| Formula | Case | Theory | Remark | Thermochemical onset at 0 K [eV] |
|---|---|---|---|---|
| the gas-phase dissociative electron attachment e⁻ + SiF3(OiPr) → SiF2(OiPr) + F⁻ | - | r2SCAN-D4//ωB97X-D3(BJ) | not checked against measurements | 3.58 |
| gas-phase dissociative electron attachment e⁻ + CF3COF → CF3 + FCO⁻ (much stretched) | parent molecule: trifluoroacetyl fluoride | B2GP-PLYP-D3(BJ)//ωB97X-D3(BJ) | not checked against measurements | 1.41 |
| the gas-phase dissociative electron attachment e⁻ + BH → B + H⁻ | - | B2GP-PLYP-D3(BJ)//ωB97X-D3(BJ) | not checked against measurements | 2.89 |
| the gas-phase ion-pair formation e⁻ + Co(OH)2 → Co(OH)⁺ + OH⁻ + e⁻ | - | r2SCAN-D4//ωB97X-D3(BJ) | not checked against measurements | 10.75 |